DFT results

MnCu4In (F-43m, cubic)
functional: DFT-LDA
calculated band gap: 0.00 eV

MgCd5S6 (Cm, monoclinic), under biaxial strain of -3.6% in the (010) plane
functional: PET-MAD-S 1.6+D3(BJ) (machine-learned potential)
strain energy E_s: 15.86 meV atom⁻¹
mean biaxial stress (tension positive): -2.817 GPa

CuSn3O4 (Pmm2, orthorhombic)
functional: r2SCAN+rVV10
lowest zone-center optical phonon frequency (negative if imaginary): 85.24 cm⁻¹

MgLaMn2Al (F222, orthorhombic)
functional: HSE12s
calculated band gap: 0.00 eV

Nb3Ru2Mo2 (R-3m, rhombohedral)
functional: GGA-PBEsol
remark: without LO-TO splitting
highest Γ-point phonon frequency: 236 cm⁻¹

Cs2AgIrCl6 (P-3m1, trigonal)
functional: GGA-PBEsol
static dielectric constant κ: 6.7

Al5PBi2Sb2 (R3m, rhombohedral), under biaxial strain of +0.8% in the (0001) plane
functional: r²SCAN
remark: without LO-TO splitting
highest Γ-point phonon frequency: 417 cm⁻¹

ZrNbRuC (P-6m2, hexagonal)
functional: GGA-PBEsol
lowest zone-center optical phonon frequency (negative if imaginary): 48.46 cm⁻¹